Simulation summary

PET-OMat-S (machine-learned potential) gives SrZr2Pt2 (I4/mmm) a C44 of 30.81 GPa, a Poisson's ratio (Hill) of 0.328, a polycrystalline P-wave velocity of 3.930 km s⁻¹, a speed of sound (shear waves, polycrystal) of 1.988 km s⁻¹ and a θD from elastic constants of 229.2 K.

PET-OMAD-S+D3(BJ) (machine-learned potential) predicts that MgGa₄As₄Se (R3m, rhombohedral) has a C44 of 20.41 GPa, a Poisson's ratio (Hill) of 0.306, a polycrystalline P-wave velocity of 4.547 km s⁻¹, a speed of sound (shear waves, polycrystal) of 2.404 km s⁻¹ and a θD from elastic constants of 282.8 K.

PET-OMat-S+D3(BJ) (machine-learned potential) predicts that AsSeCl (P3m1, trigonal) has a C44 of 7.56 GPa and a Poisson's ratio (Hill) of 0.253.

PET-OMat-S (machine-learned potential) gives Sn₂GePb₅ (P3m1, trigonal) a C44 of 9.43 GPa, a Poisson's ratio (Hill) of 0.340, a polycrystalline P-wave velocity of 2.493 km s⁻¹, a speed of sound (shear waves, polycrystal) of 1.226 km s⁻¹ and a θD from elastic constants of 120.6 K.

DFT (PBEsol) gives TiAuIn (F4̄3m, cubic) a C44 of 56.89 GPa, a Poisson's ratio (Hill) of 0.328, a polycrystalline P-wave velocity of 4.300 km s⁻¹, a speed of sound (shear waves, polycrystal) of 2.174 km s⁻¹ and a θD from elastic constants of 265.9 K.

PET-MAD-S 1.6 (machine-learned potential) gives Ir₂CuAl (P4mm, tetragonal) a C44 of 166.7 GPa, a Poisson's ratio (Hill) of 0.309, a polycrystalline P-wave velocity of 4.888 km s⁻¹, a speed of sound (shear waves, polycrystal) of 2.568 km s⁻¹ and a θD from elastic constants of 361.2 K.

SevenNet-l3i5 (machine-learned potential) predicts that HgSnSe₂ (P4/mmm, tetragonal) has a C44 of 15.44 GPa, a Poisson's ratio (Hill) of 0.318, a polycrystalline P-wave velocity of 3.202 km s⁻¹, a speed of sound (shear waves, polycrystal) of 1.655 km s⁻¹ and a θD from elastic constants of 185.8 K.

MACE-MPA-0 (machine-learned potential) gives Pt₃Mg₂Cu (P3̄m1, trigonal) a C44 of 49.56 GPa, a Poisson's ratio (Hill) of 0.351, a polycrystalline P-wave velocity of 4.030 km s⁻¹, a speed of sound (shear waves, polycrystal) of 1.932 km s⁻¹ and a θD from elastic constants of 259.6 K.